Simulation summary

- Co6MoTi (P-6m2): r2SCAN meta-GGA calculated band gap 0.00 eV
- YInHf2O7 (Imma), on the lattice of YInIr2O7: HISS calculated band gap 3.92 eV
- Rb2Sn2PBi (P3m1): DFT (PBEsol) calculated band gap 0.00 eV
- anti-ReO3 Cu3N, shear strain of +5.4% between the [001] and [110] directions: DFT-LDA calculated band gap 0.00 eV [experimental value: unstrained Cu3N (Pm-3m): band gap = 1.75 eV]
- Lu2O2Se (P-3m1): HSEsol calculated band gap 2.91 eV
- VAs2 (I4/mmm): DFT (PBEsol) calculated band gap 0.00 eV
- ordered Zn2S0.5Se0.5Po (I-42m), +3% axial strain in the [110] direction: HSE06 hybrid DFT calculated band gap 0.87 eV
- NbTi4N4 (I4/m): PBEsol+DMFT calculated band gap 0.00 eV
- Cr3W4 (R-3m): r2SCAN meta-GGA calculated band gap 0.00 eV
- HgCd2Te3 (I4/mmm): v2-sregTM calculated band gap 0.00 eV
- Ti3AlN (Pm-3m), -1.5% biaxial strain in the (111) plane: r2SCAN meta-GGA calculated band gap 0.00 eV
- ordered Hg0.2Zn0.8Se0.2Te0.8 (Cm), under 4.5 GPa pressure: mBEEF calculated band gap 1.05 eV
- ordered In0.125Ga0.875Se0.625S0.375 (P3m1), under 3 GPa pressure: MGGAC calculated band gap 1.63 eV
- Sn2Co4Mo3 (P-3m1), shear strain of +1.12% between the [1-100] and [0001] directions: HISS calculated band gap 0.00 eV
- C10H8As3O6Ta (C2): DFT-LDA calculated band gap 1.65 eV
- Zr3Se2 (I4/mmm), under 1.5 GPa pressure: MS-PBEl calculated band gap 0.00 eV
- WV2Ti (Immm), ε_biax = -3% in the (100) plane, all other strains zero: HSE12s calculated band gap 0.00 eV
- Mn2B3 (P63/mmc): HSE06 hybrid DFT calculated band gap 0.00 eV
- ordered Cd2PdGa0.5Al0.5 (P-6m2), in the unit cell of Mg4Pd2GaAl: r2SCAN meta-GGA calculated band gap 0.00 eV
- IrSBr (Pmmn): DFT (PBEsol) (remark: doubtful: the gap is so narrow that the bands may be crossed or inverted) calculated band gap 0.02 eV
- Mn3V2Ti3 (Immm): SOGGA calculated band gap 0.00 eV
- ordered CdSe0.125S0.375Te0.5 (Pm): HSE06 hybrid DFT calculated band gap 0.87 eV
- β-Cr2N (P-31m), +1% uniaxial strain along [1-100]: WC calculated band gap 0.00 eV [experimental value: unstrained Cr2N (P-31m): band gap = 0 eV (metallic, no gap)]
- C10H10FeN4O10 (P-1): optB88-vdW calculated band gap 0.54 eV